First-principles data

Ni4Hf2ScGe2Si2 in Immm by DFT (r2SCAN) → N_3d(EF) of Sc in states/(eV·Sc atom) 0.90, N_5d(EF) of Hf in states/(eV·Hf atom) 0.48, N_3d(EF) of Ni in states/(eV·Ni atom) 0.75, N_4s(EF) of Ge in states/(eV·Ge atom) 0.013, N_4p(EF) of Ge in states/(eV·Ge atom) 0.18, N_3p(EF) of Si in states/(eV·Si atom) 0.36